Within TPSSh, Ba4 O10 Sn3 (I4/mmm, tetragonal) is found to have a computed maximum gap around the Fermi energy of 2.631 eV and a computed gap between the highest occupied and lowest unoccupied levels of 2.631 eV. Within SOGGA, Zr2NbCN2 (P-3m1) is found to have an average DOS within approximately ±0.2 eV of the Fermi level of 0.315 states/eV per atom. Co2HfSi2 (I4/mmm) was studied in vdW-DF-cx, where its average DOS within approximately ±0.4 eV of the Fermi level equals 0.561 states/eV per atom. a (001)-oriented Cs2 Mo1 O2 S2 surface (C2/c, monoclinic) (thickness t = 8.7 Å) was studied in r²SCAN, where its ionization potential (IP) equals 5.77 eV. a (100)-oriented Al1 Au2 Ca1 surface (Pnma, orthorhombic) (thickness t = 11.2 Å) was studied in LDA, where its work function φ equals 4.24 eV. Within optB88-vdW, a (111)-oriented At6 Cs2 Po1 surface (Fm-3m, cubic) (thickness t = 6.9 Å) (remark: doubtful: it includes the strain energy of another functional's geometry) is found to have a surface formation energy of 0.15 J/m². Ag3 Cu2 (P4/nmm, tetragonal) was studied in r2SCAN+D3(BJ)-ATM, where its formation energy from the elements equals 0.05 eV atom⁻¹. Within HSE06, a (10-10) thin film of Pt1 Sr1 Zn1 (thickness t ≈ 12 Å (ordered-cell indices), La substitution at the outermost Sr sites) is found to have a computed E$_g$ of 0.00 eV. Within SevenNet-0 (machine-learned potential), a neutral Ge monovacancy (site 1 of 7) in Ge1 Sn1 (R3m, rhombohedral) (42-atom simulation cell, Sn-rich chemical potentials) is found to have an energy of formation of 1.04 eV. A neutral O interstitial in Al2 Ga3 N6 Sc1 (P-4m2, tetragonal) (48-atom host supercell, chemical potentials taken from the elemental phases) was studied in MS0 (remark: doubtful: it includes the strain energy of another functional's geometry), where its energy of formation equals -0.55 eV. a (001)-oriented Ge2 Mn1 V1 Zr2 surface (P-4m2, tetragonal) (thickness t = 14.1 Å) was studied in r²SCAN (remark: doubtful), where its work function φ equals 3.21 eV. A neutral Au monovacancy in Au1 Cu2 La2 (P4/mbm, tetragonal) (30-atom host supercell, chemical potentials taken from the elemental phases) was studied in r2SCAN+SOC (remark: doubtful: it includes the strain energy of another functional's geometry), where its energy of formation equals 2.10 eV. Within PBEsol, a (100) thin film of F1 Nb1 O3 Rb2 (about 10 Å thick, with potassium in place of the outermost rubidium) is found to have an EA of 3.37 eV. Within PBEsol, the (110) surface of Ti3W2Zn (P4/mmm) (6.7 Å film) is found to have a work function φ of 4.69 eV. Within SOGGA, Al2 Pt1 V1 (P4/mmm, tetragonal) (remark: doubtful: the average over energy may be far from the value at the Fermi level itself, and can even change the other way) is found to have an average DOS within approximately ±0.4 eV of the Fermi level of 0.749 states/eV per atom. Within r²SCAN, Cd substituting for Ga in B2 Ga1 Mg2 Rh5 (P4/mbm, tetragonal) (1-in-4 replacement) is found to have an average DOS within approximately ±0.4 eV of the Fermi level of 0.286 states/eV per atom.